According to r²SCAN, a V_N–O complex near the Al2O3/GaN(0001) interface (in the GaN, 4.1 Å away from interface 1 with Al2O3, gallium face (0001)) (remark: one site in one model; shallow levels aren't counted) has a stable charge across the gap of GaN of 1 e.